HSE06 run on tetragonal Au-Sn compound Au8Sn (I4/mmm), (001) slab, 4.1-Å-thick slab (remark: doubtful: it includes the strain energy of another functional's geometry) finished: surface energy γ = 0.91 J/m^2
r2SCAN run on PdCu4 (C2/m) finished: unit cell dimension a = 8.146 Å, lattice constant b = 3.672 Å, unit-cell parameter c = 5.756 Å
HSE06 run on AgBiF5 (C2/c), Hg substituting for Ag, 1 in 4 finished: mean density of states in a window of roughly ±0.4 eV centred on EF = 0.142 states/eV per atom
r2SCAN run on tetragonal Ru-Ni-Al compound Ru3NiAl4 (I4/mmm) (remark: doubtful) finished: mean density of states in a window of roughly ±0.4 eV centred on EF = 0.420 states/eV per atom
vdW-DF3-opt1 run on monoclinic lanthanum palladium germanide (La2PdGe2) (C2/m) finished: calculated band gap = 0.00 eV
HSE06 run on hexagonal Cl2IK (P63/mmc), (11-20) slab, 10.0-Å-thick slab finished: E_vac − E_CBM = 3.42 eV
PBEsol run on orthorhombic cesium potassium carbide (CsKC2) (Pnma), (010) slab, 11.7-Å-thick slab finished: surface energy γ = 0.26 J/m^2
N12 run on monoclinic Ge3Sc2Te6 (Cm), As substituting for Te (AsTe) (site 3 of 6), 1 out of 18 finished: mean density of states in a window of roughly ±0.4 eV centred on EF = 0.204 states/eV per atom
PBEsol run on rhombohedral lanthanum iron cobalt oxide (La2FeCoO6) (R-3), (11-20) slab, 10.9-Å-thick slab finished: calculated band gap = 0.00 eV
SOGGA run on trigonal titanium tin oxide (Ti6Sn2O) (P-3m1), (0001) slab, 9.4-Å-thick slab (remark: doubtful: it includes the strain energy of another functional's geometry) finished: surface energy γ = 2.11 J/m^2
PBEsol run on monoclinic magnesium cadmium telluride (MgCd2Te3) (Cc), Ga substituting for Cd (GaCd) (site 2 of 2), 1 out of 12 (remark: doubtful) finished: energy of substitution = 0.94 eV
r2SCAN run on tetragonal sodium silver chloride (NaAg2Cl3) (I4/mmm), (100) slab, 3.9-Å-thick slab finished: ionisation energy = 6.16 eV